{"formula": "R3m InGaZnO4 with 11.1% of the Zn atoms replaced by Zr (1.4×10²¹ cm⁻³)", "case": "crystal with Ga and Zn in separate layers, periodic array of neutral dopants, at the undoped r2SCAN lattice, no spin-orbit coupling", "xc": "LAK on r2SCAN geometries", "remark": "not checked against measurements", "EF − EC (rigid-band approximation, undoped host at the same electron concentration) [eV]": 1.848, "density of states at EF with the host bands unperturbed and EF shifted to give the same electron concentration [per eV per cm³]": 3.1e+21}
{"formula": "dissociative electron ionisation of an isolated SiF4(NH3) molecule into SiF4⁺, neutral NH3 and 2 outgoing electrons", "xc": "PBE0-D3(BJ)//ωB97X-D3(BJ)", "remark": "not checked against measurements", "thermochemical threshold at 0 K [eV]": 15.30}
{"formula": "hcp Ru(0001) / melt-quenched W5Si3 (thickness ≈ 10 Å) / hcp Ru(0001) trilayer", "case": "the lowest in energy of 3 small samples, listed from the bottom up, close-packed rows parallel", "xc": "PBEsol", "remark": "the same calculation in r2SCAN missed its lab check; a learned potential made the glass", "W_sep,rigid at the weakest cut [J/m²]": 5.13, "relaxed work of separation at the weakest unrelaxed cut [J/m²]": 4.13, "unrelaxed work of separation of the lower Ru/W5Si3 interface [J/m²]": 5.54, "rigid work of separation between the W5Si3 and the upper Ru [J/m²]": 5.46}
{"formula": "gaseous MoOCl", "case": "name: chlorooxomolybdenum", "xc": "CCSD(T)//ωB97X-D3(BJ)", "remark": "not checked against measurements", "ionisation energy (vertical) [eV]": 8.47, "adiabatic ionization energy (AIE) [eV]": 8.35, "EA (vertical) [eV]": 1.44}
{"formula": "R-stacked bilayer MoS2 sliding from the AbA BcB to the AbA CaC configuration", "case": "under a vertical pressure of 1 GPa, sites lettered from the bottom, anions in capitals", "xc": "rev-vdW-DF2", "remark": "not checked against measurements; sensitive to the choice of valence shells", "shear domain-wall energy per unit length in the FK model [eV/nm]": 1.126, "tensile domain-wall energy per unit length in the FK model [eV/nm]": 1.819, "width of a tensile stacking boundary according to the Frenkel-Kontorova model [nm]": 5.27}
{"formula": "gaseous GeH3(OiPr)⁻", "case": "doublet, anion of: isopropoxygermane", "xc": "ωB97X-D3(BJ)", "remark": "the ion is at best metastable", "max. Hirshfeld spin on one terminal H atom at the central Ge": 0.17, "Hirshfeld spin population of the OiPr group": 0.22}
{"formula": "gas-phase ligand-exchange reaction WF6 + BCl3 → WClF5 + BCl2F", "xc": "transition-state theory with Eckart tunneling on CCSD(T)//ωB97X-D3(BJ)", "remark": "not checked against measurements; its basis overbinds saddles with such heavy atoms, so the barrier is probably too low", "log₁₀[k∞(100 °C)/(cm³ molec⁻¹ s⁻¹)]": -24.9, "log₁₀[k∞(200 °C)/(cm³ molec⁻¹ s⁻¹)]": -22.6, "log₁₀[k∞(300 °C)/(cm³ molec⁻¹ s⁻¹)]": -21.0, "log₁₀[k∞(400 °C)/(cm³ molec⁻¹ s⁻¹)]": -19.9}
{"formula": "amorphous Ga-Zn-O with Ga:Zn = 2:1", "case": "O atom (bonded to 2 Ga and 1 Zn; 2.75 Å from the defect) at an O vacancy holding one H (charge +1; as H on metal; the missing O was bonded to 3 Ga; nearest metals Ga at 1.9 Å, Ga at 2.4 Å, Ga at 2.6 Å, Ga at 3.0 Å and Zn at 3.3 Å)", "xc": "r2SCAN", "remark": "not checked against measurements; a learned potential made the glass; includes a lasting rearrangement of the glass; without the cell's charged background, about 0.2 eV higher per unit of positive charge; with the core hole its sign may differ", "initial-state ΔBE(O 1s) vs. the O mean in the defect-free film [eV]": -1.27, "defect-induced initial-state shift in the O 1s binding energy of the same atom [eV]": -0.32}
{"formula": "vapor-phase SiH2 insertion into a bond of IrH(CO)4 producing Ir(SiH3)(CO)4", "xc": "ωB97M-V on a saddle from the learned potential OrbMol-v2", "remark": "not checked against measurements; DFT didn't confirm this saddle", "electronic energy of the singlet transition state relative to the separated reactants [kJ mol⁻¹]": 2.0}
{"formula": "bare m-HfO2(001) in a rearranged geometry after 1:2 exchange of oxygen for chlorine at 2.8 O sites/nm²", "case": "reaction O(surface) + Cl2(g) → 2 Cl(surface) + 1/2 O2(g), 1.05 nm² cell", "xc": "r2SCAN+rVV10", "remark": "not checked against measurements; a rebuilt layer, which a real surface needn't reach", "average ΔE of reaction over the coverage range from zero to the present coverage [eV]": -1.43}
{"formula": "wurtzite GaN alloyed with In at 8.33% of the cation sites", "case": "stress-free, one quasi-random Ga44In4N48 cell", "xc": "r2SCAN+rVV10", "volume per cation [Å³]": 23.23, "axial ratio c/a": 1.627, "⟨u⟩": 0.3770}
{"formula": "reaction Ti(N(CH3)2)2Cl2(g) + 2 SiH3CH3(g) → TiSi2(s) + 2 CH3NCH2(g) + 2 H2(g) + 2 CH4(g) + 2 HCl(g)", "xc": "ωB97M(2) with measured sublimation enthalpies and rev-vdW-DF2's formation energy of the solid", "remark": "the same calculation in ωB97M-V missed its lab check", "reaction enthalpy ΔH at T = 298 K [eV]": 3.04}
{"formula": "AbA BaB AbA polytype of 3-layer H-MoTe2", "case": "sites lettered from the bottom, anions in capitals", "xc": "HSE06 on r2SCAN+rVV10 geometries", "remark": "not checked against measurements", "calculated Eg [eV]": 1.36}
{"formula": "SiCl4_ad → SiCl3_ad + Cl_ad on RhSi(011) (MnP-type, Si-terminated, axes b < a < c)", "xc": "rev-vdW-DF2", "remark": "this method missed its lab check", "transition-state energy relative to the adsorbed reactant [eV]": 0.88, "saddle-point energy with respect to the gaseous reactant [eV]": 0.45}
{"formula": "amorphous SiO2 with 4.1 OH per nm²", "case": "reaction O-[C3H9Si]* + MoOCl4 → O-MoOCl3* + [C3H9Si]Cl at a full inhibitor layer of (dimethylamino)trimethylsilane (bound by SiMe3(NMe2) + H* → SiC3H9* + C2H7N; 2.8 per nm²), less one molecule per cell,, 1.45 nm² cell", "xc": "r2SCAN+rVV10", "remark": "not checked against measurements; from a constrained structure, not a true saddle; one patch of a glass that a learned potential made; the slab has a lower form", "energy of the transition state with respect to the separated reactants [eV]": 1.39, "activation energy Ea referenced to the adsorbed state [eV]": 2.02}
{"formula": "polar orthorhombic (Pca21) ZrO2 with Sr on 3.12% of the cation sites and compensating vacancies on 1.56% of the O sites", "case": "clamped to the polar phase's (001) plane at 0% biaxial strain, in its own lowest orientation, one quasi-random Zr31SrO63 cell", "xc": "PBEsol", "remark": "not checked against measurements", "relative energy with respect to the ferroelectric Pca2_1 film [meV per formula unit]": 0.0}